Relaxed structures from a DFT study of TiI4 adsorbed on Si-terminated C54-TiSi2(111) precovered with 3.7 N(CH3)2 per nm²

They can include metastable forms and reference structures, such as a clean host or a free molecule. Learned potentials proposed many of the starting structures, and made any amorphous part.

A slab (C10H30I4N5Si48Ti25, net moment 0.4 μB), relaxed in rev-vdW-DF2 with the first 30 atoms held:
122
Lattice="11.8869 0 0 -3.2621 11.4608 0 0 0 27.5" pbc="T T F"
Si 0.07 2.651 6
Si 6.014 2.651 6
Si 2.945 6.471 6
Si 8.889 6.471 6
Si -0.123 10.292 6
Si 5.82 10.292 6
Si 3.042 1.896 6.934
Si 8.986 1.896 6.934
Si -0.026 5.716 6.934
Si 5.917 5.716 6.934
Si 2.849 9.536 6.934
Si 8.792 9.536 6.934
Ti 5.072 0.384 7.256
Ti 11.016 0.384 7.256
Ti 2.004 4.204 7.256
Ti 7.947 4.204 7.256
Ti -1.065 8.024 7.256
Ti 4.879 8.024 7.256
Ti -0.968 3.448 8.19
Ti 4.975 3.448 8.19
Ti 1.907 7.269 8.19
Ti 7.85 7.269 8.19
Ti -1.162 11.089 8.19
Ti 4.782 11.089 8.19
Si 1.062 1.936 8.512
Si 7.005 1.936 8.512
Si 3.937 5.757 8.512
Si 9.88 5.757 8.512
Si 0.868 9.577 8.512
Si 6.812 9.577 8.512
Si 3.998 1.212 9.449
Si 6.857 5.025 9.442
Si 3.797 8.839 9.445
Si 9.93 1.2 9.452
Si 0.916 5.016 9.452
Si -2.15 8.85 9.455
Si 2.924 3.458 9.743
Si 8.868 3.454 9.716
Si -0.142 7.265 9.703
Si 5.797 7.279 9.739
Si 2.736 11.094 9.71
Si 8.663 11.099 9.738
Si -0.226 10.34 10.537
Si -0.045 2.729 10.58
Si 5.905 2.701 10.583
Si 2.846 6.548 10.571
Si 8.764 6.515 10.572
Si 5.702 10.367 10.571
Ti 1.995 1.174 11.126
Ti 7.939 1.201 11.131
Ti -1.08 5.035 11.147
Ti 4.868 5 11.116
Ti 1.799 8.829 11.088
Ti 7.727 8.806 11.114
Ti 4.99 0.417 11.875
Ti 7.823 4.195 11.885
Ti -1.152 8.029 11.872
Ti 10.91 0.387 12.006
Ti 1.918 4.187 12.013
Ti 4.768 8.027 11.998
Si 3.997 2.697 12.194
Si 9.881 2.758 12.225
Si 6.839 6.506 12.2
Si 0.883 6.558 12.18
Si -2.256 10.311 12.155
Si 3.743 10.4 12.205
Si 0.322 2.356 12.934
Si 3.206 6.152 12.92
Si 6.064 9.998 12.923
Si 0.058 10.229 12.901
Si 9.121 6.301 13.102
Si 6.278 2.501 13.18
N 1.159 3.431 14.12
N 3.925 7.34 14.07
H 2.232 8.633 14.116
N 6.91 11.061 14.115
H 8.576 0.989 14.315
H -0.443 4.815 14.302
H 2.641 1.941 14.486
H 8.373 9.55 14.472
H 5.458 5.956 14.571
H -0.638 7.405 14.599
N 9.337 6.523 14.826
C 3.017 8.259 14.786
C 9.367 0.536 14.923
H 4.831 0.771 14.91
N 6.341 2.239 14.903
C 0.35 4.372 14.917
C 2.144 2.771 15.007
C 4.895 6.777 15.036
C 7.889 10.385 14.998
H 7.958 3.55 15.178
H 3.589 9.12 15.172
H 10.019 1.337 15.314
H 2.913 3.5 15.317
H 0.995 5.177 15.307
H 5.602 7.563 15.348
H 8.668 11.103 15.308
H 7.473 5.74 15.384
C -1.435 7.291 15.356
C 5.508 1.286 15.61
H 2.544 7.742 15.638
H -1.749 8.305 15.666
H 8.905 0.009 15.778
C 7.233 2.978 15.776
H -0.114 3.853 15.777
C 8.322 6.268 15.83
H 1.645 2.377 15.911
H 4.371 6.397 15.932
H 7.383 9.996 15.901
H 6.123 0.514 16.113
H -0.998 6.794 16.243
H 7.954 7.213 16.278
H 4.896 1.781 16.39
H 7.791 2.292 16.441
H 6.676 3.681 16.426
H 8.729 5.649 16.653
I 0.331 10.056 17.213
I 4.407 9.702 18.284
I 1.875 6.281 18.354
Ti 2.005 8.842 18.78
I 1.404 9.339 21.219

A slab (C10H30I4N5Si48Ti25, net moment 0.4 μB), relaxed in rev-vdW-DF2 with the first 30 atoms held:
122
Lattice="11.8869 0 0 -3.2621 11.4608 0 0 0 27.5" pbc="T T F"
Si 0.07 2.651 6
Si 6.014 2.651 6
Si 2.945 6.471 6
Si 8.889 6.471 6
Si -0.123 10.292 6
Si 5.82 10.292 6
Si 3.042 1.896 6.934
Si 8.986 1.896 6.934
Si -0.026 5.716 6.934
Si 5.917 5.716 6.934
Si 2.849 9.536 6.934
Si 8.792 9.536 6.934
Ti 5.072 0.384 7.256
Ti 11.016 0.384 7.256
Ti 2.004 4.204 7.256
Ti 7.947 4.204 7.256
Ti -1.065 8.024 7.256
Ti 4.879 8.024 7.256
Ti -0.968 3.448 8.19
Ti 4.975 3.448 8.19
Ti 1.907 7.269 8.19
Ti 7.85 7.269 8.19
Ti -1.162 11.089 8.19
Ti 4.782 11.089 8.19
Si 1.062 1.936 8.512
Si 7.005 1.936 8.512
Si 3.937 5.757 8.512
Si 9.88 5.757 8.512
Si 0.868 9.577 8.512
Si 6.812 9.577 8.512
Si 3.999 1.212 9.449
Si 6.857 5.024 9.443
Si 3.797 8.838 9.445
Si 9.93 1.199 9.452
Si 0.917 5.015 9.452
Si -2.15 8.849 9.456
Si 2.924 3.457 9.743
Si 8.868 3.454 9.717
Si -0.142 7.264 9.704
Si 5.797 7.278 9.738
Si 2.736 11.094 9.71
Si 8.663 11.099 9.738
Si -0.226 10.34 10.537
Si -0.045 2.728 10.58
Si 5.906 2.7 10.585
Si 2.845 6.547 10.57
Si 8.765 6.513 10.572
Si 5.702 10.365 10.57
Ti 1.996 1.173 11.126
Ti 7.94 1.199 11.131
Ti -1.079 5.033 11.146
Ti 4.867 4.999 11.114
Ti 1.799 8.828 11.089
Ti 7.727 8.804 11.112
Ti 4.989 0.414 11.875
Ti 7.822 4.192 11.888
Ti -1.155 8.026 11.874
Ti 10.911 0.385 12.006
Ti 1.918 4.186 12.013
Ti 4.769 8.025 11.997
Si 4 2.696 12.195
Si 9.882 2.757 12.227
Si 6.839 6.504 12.198
Si 0.883 6.557 12.182
Si -2.255 10.309 12.152
Si 3.743 10.399 12.205
Si 0.323 2.354 12.934
Si 3.207 6.152 12.92
Si 6.063 9.997 12.922
Si 0.058 10.221 12.901
Si 9.12 6.301 13.107
Si 6.28 2.493 13.185
N 1.159 3.43 14.119
N 3.93 7.338 14.068
H 2.239 8.633 14.119
N 6.917 11.051 14.115
H 8.591 0.986 14.324
H -0.445 4.813 14.3
H 2.641 1.942 14.487
H 8.373 9.531 14.463
H 5.46 5.951 14.566
H -0.667 7.418 14.631
N 9.324 6.498 14.835
C 3.024 8.258 14.787
C 9.382 0.526 14.929
H 4.815 0.744 14.884
N 6.337 2.202 14.904
C 0.348 4.371 14.915
C 2.144 2.771 15.008
C 4.902 6.774 15.032
C 7.895 10.367 14.992
H 7.967 3.49 15.211
H 3.597 9.117 15.174
H 10.038 1.323 15.321
H 2.911 3.501 15.319
H 0.992 5.177 15.306
H 5.613 7.559 15.339
H 8.68 11.078 15.304
H 7.471 5.673 15.369
C -1.461 7.269 15.385
C 5.496 1.242 15.593
H 2.552 7.74 15.639
H -1.792 8.269 15.725
H 8.919 -0.001 15.783
C 7.229 2.919 15.795
H -0.117 3.852 15.775
C 8.312 6.203 15.83
H 1.643 2.377 15.911
H 4.381 6.398 15.931
H 7.39 9.977 15.895
H 6.105 0.457 16.082
H -1.014 6.755 16.257
H 7.93 7.13 16.302
H 4.887 1.727 16.381
H 6.675 3.622 16.448
H 7.771 2.218 16.456
H 8.726 5.569 16.637
I 0.335 10.021 17.221
I 1.901 6.252 18.349
I 4.412 9.689 18.29
Ti 2.016 8.813 18.785
I 1.411 9.298 21.225

A slab (C10H30I4N5Si48Ti25), relaxed in rev-vdW-DF2 with the first 30 atoms held:
122
Lattice="11.8869 0 0 -3.2621 11.4608 0 0 0 27.5" pbc="T T F"
Si 0.07 2.651 6
Si 6.014 2.651 6
Si 2.945 6.471 6
Si 8.889 6.471 6
Si -0.123 10.292 6
Si 5.82 10.292 6
Si 3.042 1.896 6.934
Si 8.986 1.896 6.934
Si -0.026 5.716 6.934
Si 5.917 5.716 6.934
Si 2.849 9.536 6.934
Si 8.792 9.536 6.934
Ti 5.072 0.384 7.256
Ti 11.016 0.384 7.256
Ti 2.004 4.204 7.256
Ti 7.947 4.204 7.256
Ti -1.065 8.024 7.256
Ti 4.879 8.024 7.256
Ti -0.968 3.448 8.19
Ti 4.975 3.448 8.19
Ti 1.907 7.269 8.19
Ti 7.85 7.269 8.19
Ti -1.162 11.089 8.19
Ti 4.782 11.089 8.19
Si 1.062 1.936 8.512
Si 7.005 1.936 8.512
Si 3.937 5.757 8.512
Si 9.88 5.757 8.512
Si 0.868 9.577 8.512
Si 6.812 9.577 8.512
Si 3.958 1.201 9.441
Si 9.948 1.196 9.445
Si 0.902 5.035 9.447
Si -2.136 8.859 9.43
Si 3.818 8.872 9.44
Si 6.847 5.024 9.455
Si 2.906 3.478 9.748
Si 8.874 3.458 9.736
Si -0.142 7.278 9.69
Si 5.809 7.285 9.691
Si 2.712 11.101 9.739
Si 8.67 11.11 9.759
Si 5.818 2.72 10.483
Si 2.815 6.518 10.497
Si 8.762 6.501 10.535
Si -0.037 2.737 10.591
Si -0.257 10.364 10.605
Si 5.763 10.322 10.719
Ti 7.929 1.189 11.037
Ti 1.802 8.831 11.092
Ti 7.814 8.782 11.096
Ti 1.981 1.218 11.151
Ti -1.081 5.027 11.16
Ti 4.878 5.021 11.159
Ti -1.201 8.034 11.835
Ti 4.816 8.052 11.857
Ti 10.841 0.288 12.022
Ti 1.869 4.229 12.002
Ti 7.912 4.244 12.01
Ti 4.929 0.295 12.056
Si 9.985 2.7 12.201
Si 0.81 6.576 12.162
Si 6.842 6.566 12.204
Si 3.773 10.35 12.167
Si 3.927 2.712 12.274
Si -2.078 10.378 12.263
Si 6.372 2.369 12.716
Si 3.116 6.502 12.825
Si 9.119 6.376 13.019
Si 0.355 2.327 13.148
Si 0.182 9.819 13.147
Si 5.544 9.386 13.843
N 6.585 10.895 14.053
H 8.163 0.731 14.211
H 9.728 1.496 14.544
H 2.378 8.688 14.534
H 8.251 9.656 14.503
H -0.619 5.48 14.579
C 9.142 0.583 14.684
H 2.198 0.796 14.691
Ti 5.104 3.135 14.709
N 9.547 6.692 14.697
H 5.378 6.792 14.836
N 0.336 9.181 14.788
N 0.491 2.01 14.885
I 2.664 4.524 14.911
C 7.727 10.52 14.93
I 7.719 3.931 14.986
H 8.416 11.367 14.977
I 5.27 0.473 15.051
H 7.707 7.62 15.113
C -1.211 6.028 15.328
C 1.578 8.614 15.286
H 10.697 3.168 15.405
H -1.574 9.78 15.414
C 1.606 1.296 15.473
H 1.457 7.542 15.543
N 5.198 8.813 15.453
C 8.598 7.257 15.643
C 5.099 7.38 15.722
H 9.007 0.439 15.767
H -0.544 6.747 15.829
C -0.605 9.497 15.844
C -0.353 2.64 15.882
H 2.276 1.962 16.047
H 4.072 7.097 16.013
H 7.392 10.269 15.952
H 10.321 5.31 16.091
H 1.244 0.529 16.185
H 9.033 8.095 16.211
H 1.914 9.14 16.199
H 8.27 6.491 16.371
H 0.217 3.373 16.485
H -0.755 8.63 16.509
H -0.243 10.334 16.474
H 4.615 10.593 16.467
H 11.117 1.887 16.58
H 5.77 7.096 16.553
C 4.929 9.566 16.676
H 4.102 9.082 17.225
H 5.802 9.584 17.356
I 5.009 3.405 17.453

A slab (C10H30I4N5Si48Ti25, net moment 0.4 μB), relaxed in rev-vdW-DF2 with the first 30 atoms held:
122
Lattice="11.8869 0 0 -3.2621 11.4608 0 0 0 27.5" pbc="T T F"
Si 0.07 2.651 6
Si 6.014 2.651 6
Si 2.945 6.471 6
Si 8.889 6.471 6
Si -0.123 10.292 6
Si 5.82 10.292 6
Si 3.042 1.896 6.934
Si 8.986 1.896 6.934
Si -0.026 5.716 6.934
Si 5.917 5.716 6.934
Si 2.849 9.536 6.934
Si 8.792 9.536 6.934
Ti 5.072 0.384 7.256
Ti 11.016 0.384 7.256
Ti 2.004 4.204 7.256
Ti 7.947 4.204 7.256
Ti -1.065 8.024 7.256
Ti 4.879 8.024 7.256
Ti -0.968 3.448 8.19
Ti 4.975 3.448 8.19
Ti 1.907 7.269 8.19
Ti 7.85 7.269 8.19
Ti -1.162 11.089 8.19
Ti 4.782 11.089 8.19
Si 1.062 1.936 8.512
Si 7.005 1.936 8.512
Si 3.937 5.757 8.512
Si 9.88 5.757 8.512
Si 0.868 9.577 8.512
Si 6.812 9.577 8.512
Si 4 1.211 9.45
Si 6.856 5.024 9.444
Si 3.796 8.838 9.445
Si 9.93 1.201 9.451
Si 0.916 5.014 9.452
Si -2.149 8.85 9.454
Si 2.924 3.457 9.742
Si 8.868 3.455 9.718
Si -0.141 7.265 9.704
Si 5.796 7.279 9.741
Si 2.736 11.093 9.711
Si 8.663 11.099 9.735
Si -0.224 10.339 10.538
Si -0.045 2.727 10.582
Si 5.905 2.702 10.586
Si 2.842 6.544 10.567
Si 8.766 6.513 10.573
Si 5.703 10.368 10.569
Ti 1.997 1.173 11.127
Ti 7.938 1.2 11.13
Ti -1.078 5.033 11.146
Ti 4.866 5.002 11.119
Ti 1.802 8.827 11.094
Ti 7.728 8.804 11.105
Ti 4.989 0.413 11.876
Ti 7.822 4.192 11.89
Ti -1.157 8.029 11.871
Ti 10.907 0.389 12.001
Ti 1.92 4.19 12.009
Ti 4.771 8.021 12.003
Si -2.258 10.311 12.148
Si 4.002 2.698 12.195
Si 9.882 2.759 12.23
Si 6.846 6.506 12.2
Si 0.88 6.562 12.184
Si 3.743 10.394 12.206
Si 0.322 2.358 12.939
Si 3.193 6.173 12.923
Si 6.069 9.983 12.912
Si 0.052 10.227 12.902
Si 9.131 6.298 13.108
Si 6.28 2.491 13.187
N 1.174 3.438 14.111
N 3.943 7.312 14.109
N 6.907 11.058 14.088
H 2.298 8.659 14.216
H 8.546 0.951 14.298
H -0.42 4.83 14.309
H 8.381 9.555 14.447
H 2.637 1.927 14.472
H 5.46 5.888 14.538
H -0.65 7.409 14.636
N 9.346 6.484 14.835
C 9.354 0.519 14.9
H 4.786 0.776 14.896
N 6.342 2.194 14.907
C 0.377 4.383 14.916
C 3.075 8.236 14.865
C 2.166 2.774 14.99
C 4.918 6.703 15.037
C 7.899 10.395 14.966
H 7.995 3.456 15.205
H 9.992 1.331 15.287
H 2.955 3.495 15.269
H 1.033 5.188 15.29
H 3.681 9.066 15.269
H 8.677 11.118 15.262
H 7.501 5.638 15.361
C -1.436 7.246 15.394
H 5.646 7.465 15.363
C 5.483 1.256 15.601
H 2.592 7.711 15.71
C 7.251 2.897 15.793
H -0.076 3.868 15.782
C 8.342 6.16 15.831
H -1.764 8.237 15.758
H 5.654 11.446 15.765
H 1.677 2.402 15.907
H 4.404 6.298 15.929
H 7.407 10.015 15.88
H 6.075 0.455 16.088
H -0.987 6.711 16.253
H 7.964 7.073 16.329
H 4.89 1.756 16.391
H 7.789 2.188 16.451
H 6.713 3.607 16.451
H 8.765 5.507 16.619
I -0.523 10.701 17.095
I -0.472 1.74 18.258
I 7.961 9.035 18.939
Ti -2.358 11.09 18.89
I -1.257 11.427 21.178

A slab (C10H30I4N5Si48Ti25), relaxed in rev-vdW-DF2 with the first 30 atoms held:
122
Lattice="11.8869 0 0 -3.2621 11.4608 0 0 0 27.5" pbc="T T F"
Si 0.07 2.651 6
Si 6.014 2.651 6
Si 2.945 6.471 6
Si 8.889 6.471 6
Si -0.123 10.292 6
Si 5.82 10.292 6
Si 3.042 1.896 6.934
Si 8.986 1.896 6.934
Si -0.026 5.716 6.934
Si 5.917 5.716 6.934
Si 2.849 9.536 6.934
Si 8.792 9.536 6.934
Ti 5.072 0.384 7.256
Ti 11.016 0.384 7.256
Ti 2.004 4.204 7.256
Ti 7.947 4.204 7.256
Ti -1.065 8.024 7.256
Ti 4.879 8.024 7.256
Ti -0.968 3.448 8.19
Ti 4.975 3.448 8.19
Ti 1.907 7.269 8.19
Ti 7.85 7.269 8.19
Ti -1.162 11.089 8.19
Ti 4.782 11.089 8.19
Si 1.062 1.936 8.512
Si 7.005 1.936 8.512
Si 3.937 5.757 8.512
Si 9.88 5.757 8.512
Si 0.868 9.577 8.512
Si 6.812 9.577 8.512
Si 9.944 1.204 9.447
Si 0.925 5.031 9.432
Si 6.83 5.037 9.447
Si -2.128 8.864 9.447
Si 3.774 8.876 9.441
Si 3.965 1.183 9.454
Si 2.924 3.45 9.727
Si 8.856 3.455 9.723
Si -0.149 7.284 9.709
Si 5.782 7.319 9.728
Si 2.724 11.106 9.738
Si 8.699 11.112 9.759
Si 5.806 2.705 10.488
Si 2.827 6.546 10.53
Si 8.802 6.565 10.49
Si -0.043 2.695 10.57
Si -0.239 10.356 10.63
Si 5.79 10.394 10.641
Ti 7.924 1.203 11.05
Ti -1.074 4.988 11.066
Ti 1.996 1.218 11.189
Ti 4.855 5 11.163
Ti 1.804 8.842 11.169
Ti 7.792 8.829 11.181
Ti 1.865 4.203 11.868
Ti -1.157 8.022 11.947
Ti 4.946 0.28 12.044
Ti 10.926 0.373 11.994
Ti 7.892 4.22 11.992
Ti 4.736 7.973 12.02
Si 0.857 6.516 12.124
Si 6.819 6.525 12.063
Si 3.88 10.373 12.139
Si 9.959 2.724 12.189
Si -2.07 10.38 12.279
Si 3.901 2.734 12.39
Si 6.29 2.415 12.742
Si 9.115 6.245 12.809
Si 3.115 6.27 12.949
Si 0.321 2.442 13.11
Si 6.256 9.679 13.156
Si 0.145 9.882 13.277
H 8.185 0.791 13.952
N 6.765 11.202 14.029
N -1.793 6.987 14.091
H -0.561 5.255 14.161
N 5.547 8.505 14.341
H 7.069 7.042 14.47
C 9.025 0.636 14.639
H 8.682 8.459 14.561
H 2.319 1.248 14.683
H 8.607 10.353 14.663
H 9.486 1.612 14.846
Ti 5.243 3.333 14.832
C -0.847 6.104 14.795
H 1.895 8.242 14.77
H 3.905 9.785 14.761
I 5.387 0.598 14.934
N 0.579 2.415 14.853
N 0.228 9.499 15.02
I 7.835 4.159 15.06
H 0.064 6.656 15.061
C 6.286 7.487 15.088
C 9.415 7.83 15.073
C 7.765 10.912 15.082
C 4.545 9.052 15.266
C 1.763 1.824 15.437
H 10.686 3.409 15.376
H 5.603 6.686 15.403
H 11.413 0.402 15.468
I 3.237 5.231 15.495
H 8.643 0.223 15.588
H 3.92 8.231 15.645
H -1.735 8.457 15.57
C 1.333 8.743 15.572
H -1.315 5.721 15.719
H -1.428 10.625 15.664
C -0.277 3.041 15.841
H 8.906 7.208 15.83
H 2.438 2.583 15.873
H 7.317 10.34 15.916
H 6.745 7.918 15.998
H 2.027 9.388 16.144
H 5.029 9.532 16.138
C -0.506 10.191 16.064
H 1.48 1.15 16.266
H 0.233 3.888 16.338
H 0.966 7.974 16.281
H 0.083 11.004 16.53
H -0.557 2.318 16.633
H -0.773 9.488 16.878
I 5.252 3.008 17.574

A slab (C10H30I4N5Si48Ti25, net moment 0.9 μB), relaxed in rev-vdW-DF2 with the first 30 atoms held:
122
Lattice="11.8869 0 0 -3.2621 11.4608 0 0 0 30" pbc="T T F"
Si 0.07 2.651 6
Si 6.014 2.651 6
Si 2.945 6.471 6
Si 8.889 6.471 6
Si -0.123 10.292 6
Si 5.82 10.292 6
Si 3.042 1.896 6.934
Si 8.986 1.896 6.934
Si -0.026 5.716 6.934
Si 5.917 5.716 6.934
Si 2.849 9.536 6.934
Si 8.792 9.536 6.934
Ti 5.072 0.384 7.256
Ti 11.016 0.384 7.256
Ti 2.004 4.204 7.256
Ti 7.947 4.204 7.256
Ti -1.065 8.024 7.256
Ti 4.879 8.024 7.256
Ti -0.968 3.448 8.19
Ti 4.975 3.448 8.19
Ti 1.907 7.269 8.19
Ti 7.85 7.269 8.19
Ti -1.162 11.089 8.19
Ti 4.782 11.089 8.19
Si 1.062 1.936 8.512
Si 7.005 1.936 8.512
Si 3.937 5.757 8.512
Si 9.88 5.757 8.512
Si 0.868 9.577 8.512
Si 6.812 9.577 8.512
Si 0.934 5.03 9.439
Si 6.861 5.026 9.441
Si -2.125 8.864 9.447
Si 3.781 8.875 9.449
Si 3.972 1.2 9.463
Si 9.933 1.192 9.451
Si 2.922 3.446 9.711
Si 8.864 3.445 9.685
Si -0.151 7.283 9.72
Si 5.777 7.299 9.722
Si 2.732 11.108 9.765
Si 8.691 11.104 9.751
Si 5.869 2.681 10.514
Si 8.823 6.562 10.544
Si -0.064 2.676 10.557
Si 2.84 6.546 10.554
Si -0.223 10.37 10.624
Si 5.758 10.39 10.652
Ti -1.073 4.973 11.05
Ti 7.923 1.211 11.078
Ti 4.863 4.978 11.101
Ti 1.965 1.205 11.167
Ti 1.797 8.838 11.172
Ti 7.776 8.833 11.156
Ti 1.862 4.197 11.867
Ti 7.871 4.188 11.855
Ti 4.973 0.368 12.043
Ti 10.914 0.367 11.988
Ti -1.165 7.995 11.979
Ti 4.752 7.969 12.031
Si 0.857 6.508 12.118
Si 6.848 6.508 12.055
Si 3.851 2.716 12.198
Si 9.928 2.721 12.19
Si 3.845 10.373 12.177
Si -2.069 10.365 12.262
Si 6.137 2.698 12.869
Si 9.137 6.082 12.871
Si 3.154 6.212 12.936
Si 0.297 2.453 13.085
Si 6.286 9.666 13.152
Si 0.18 9.916 13.244
H 8.134 0.748 13.94
N 6.747 11.212 14.017
N -1.792 7.024 14.053
H -0.439 5.393 14.252
N 5.589 8.489 14.339
H 8.59 8.441 14.402
H 7.068 6.963 14.456
C 8.989 0.637 14.616
H 2.296 1.318 14.726
H 2.005 8.341 14.697
H 8.626 10.439 14.656
H 9.418 1.635 14.792
N 0.529 2.456 14.831
C -0.817 6.239 14.839
H 3.981 9.803 14.793
C 9.374 7.92 14.961
N 0.306 9.546 14.986
H 0.031 6.875 15.118
C 6.292 7.43 15.068
C 7.748 10.938 15.077
I 5.45 0.804 15.16
H 10.632 3.489 15.263
C 4.61 9.047 15.281
H 5.575 6.65 15.352
H -1.811 8.648 15.363
H 11.333 0.432 15.505
C 1.658 1.816 15.471
C 1.445 8.823 15.511
H 8.635 0.235 15.58
H 3.971 8.235 15.655
H -1.355 10.648 15.658
C -0.373 3.085 15.776
I 3.531 4.96 15.84
H -1.299 5.856 15.755
H 8.928 7.352 15.795
H 7.319 10.314 15.884
H 2.27 2.539 16.034
H 6.751 7.825 15.994
H 2.125 9.494 16.069
C -0.442 10.19 16.051
H 1.305 1.067 16.204
H 1.123 8.041 16.227
H 5.115 9.504 16.154
Ti 5.473 3.216 16.34
H 0.13 3.906 16.322
I 7.851 4.297 16.409
H 11.164 2.358 16.536
H 0.144 10.979 16.559
H -0.72 9.452 16.828
I 4.849 2.385 18.729
